First-principles data

* fcc Ir Σ27 (1 4̄ 1)/(1̄1 4̄ 5) asymmetric grain boundary (θ = 35.4°) with interstitial C, site ranked 134 of 148 by stability with a machine-learned interatomic potential (1 = most stable), 1.06 solute atoms/nm²: DFT (PBEsol) (remark: not checked against measurements) energy change on moving the solute from its most stable site in bulk Ir to this site (negative if bound) 0.24 eV